Calculated properties

orthorhombic Sr₃Ir₂O₇ [Ccce], V_Sr[0] defect (8-fold site), 48-atom simulation cell by DFT (PBEsol) (remark: doubtful) → near-Fermi-level density of states (DOS, window half-width ≈ 0.4 eV) 0.570 states/eV per atom
tetragonal Ta₃Ga₂ [P4/mbm], Pb_Ga defect, 1 in every 12 substituted by DFT (PBE) → near-Fermi-level density of states (DOS, window half-width ≈ 0.4 eV) 0.361 states/eV per atom
rhombohedral Mg₅Pb [R32], V_Mg[0] defect (next to 9 Mg and 3 Pb), 24-atom simulation cell by LDA (VWN) (remark: doubtful) → near-Fermi-level density of states (DOS, window half-width ≈ 0.4 eV) 0.450 states/eV per atom
rhombohedral AuCd [R3̄m], Cd_Au[0] defect, 32-atom simulation cell by revPBE+D3(BJ) → near-Fermi-level density of states (DOS, window half-width ≈ 0.4 eV) 0.283 states/eV per atom
trigonal Ga₄N₃P [P3m1], Si_P defect, 1 in every 4 substituted by DFT (PBEsol) (remark: doubtful) → near-Fermi-level density of states (DOS, window half-width ≈ 0.4 eV) 0.079 states/eV per atom
monoclinic ordered In₀.₅Al₀.₅ [Pm] by DFT-LDA → near-Fermi-level density of states (DOS, window half-width ≈ 0.4 eV) 0.410 states/eV per atom
rhombohedral Zr₅Al₂C₃ [R3̄m] by DFT (PBEsol) → near-Fermi-level density of states (DOS, window half-width ≈ 0.4 eV) 0.360 states/eV per atom
monoclinic ordered Zr₀.₅Ti₀.₅GeSi [C2] by vdW-DF-C09 → near-Fermi-level density of states (DOS, window half-width ≈ 0.4 eV) 0.365 states/eV per atom